When Cl6 Li2 Rb1 Y1 in R-3 (at 4 GPa) is calculated with r²SCAN, the ε(0) is 6.5.
When La2O3 in Pbcn is calculated with r²SCAN, the ε(0) is 26.0. Experimentally, La2O3 (phase not stated) has a static permittivity of 30 (gate dielectric material).
We ran LDA on CsTlO$_2$ in R-3m ((0001) plane strained biaxially by -2.25%, remaining dimensions unchanged) and found that its ε(0) is 14.6.
When Cu2B2S3Se in C2 (-2% biaxial strain in the (001) plane) is calculated with r²SCAN, the ε(0) is 9.3.
When Li$_2$Ba$_2$ZrS$_5$ in C2/m (-1% equibiaxial strain in (001)) is calculated with GGA-PBEsol (remark: doubtful), the ε(0) is 25.1.
We ran r²SCAN on SrCa$_2$O$_3$ in P-3m1 (external pressure of 3 GPa) and found that its ε(0) is 14.2.
We ran GGA-PBEsol on Ca$_3$SSe$_2$ in P-3m1 and found that its ε(0) is 11.9.
We ran r²SCAN on Cd$_2$SnSeS$_3$ in Cm and found that its ε(0) is 8.9.
We ran GGA-PBEsol on PoAlGaO$_4$ in I-4m2 (remark: doubtful) and found that its ε(0) is 8.5.
When wurtzite-kesterite Cu$_2$ZnSiS$_4$ (ε = +2% along [100], all other strain components zero) is calculated with GGA-PBEsol, the ε(0) is 9.8.
We ran GGA-PBEsol on Pb$_3$GeO$_6$ in R-3 (constrained to the Pb$_3$SnO$_6$ lattice) (remark: doubtful) and found that its ε(0) is 61.0.
When Cu$_3$VS$_3$Se in R3m (ε = +1.5% along [11-20], all other strain components zero) is calculated with r²SCAN, the ε(0) is 7.3.